[DFT (r2SCAN)] Si solute at the Σ3 (112)[1-10] STGB in fcc Cu, substitutional at a Cu site 3.2 Å from the GB plane, one solute per 0.63 nm² (remark: this method missed its lab check): segregation energy ΔE_seg from a bulk Cu substitutional site (negative if bound) = -0.04 eV